SrCaPd2Sn4 [Amm2]
functional: r2SCAN
states at Fermi level with spin-orbit coupling: 0.32 per eV per atom

CuHf [P4/nmm, no. 129]
functional: r2SCAN
states at Fermi level with spin-orbit coupling: 0.55 per eV per atom
cohesive energy with spin-orbit coupling: 5.11 eV/atom

Ni2PtSc [P4/mmm, no. 123]
functional: r2SCAN
states at Fermi level with spin-orbit coupling: 0.58 per eV per atom
cohesive energy with spin-orbit coupling: 5.24 eV/atom

La2O2Sb [I4/mmm, no. 139]
functional: r2SCAN
states at Fermi level with spin-orbit coupling: 0.17 per eV per atom

CuHfSn [P63mc, no. 186]
functional: r2SCAN
states at Fermi level with spin-orbit coupling: 0.31 per eV per atom

Mo7W5 [P2/m, no. 10]
functional: r2SCAN
states at Fermi level with spin-orbit coupling: 0.50 per eV per atom

YSc2Te [Cmcm]
functional: r²SCAN+rVV10
states at Fermi level with spin-orbit coupling: 0.77 per eV per atom

Ca2Pt2In3Ge [Cm]
functional: r2SCAN
states at Fermi level with spin-orbit coupling: 0.34 per eV per atom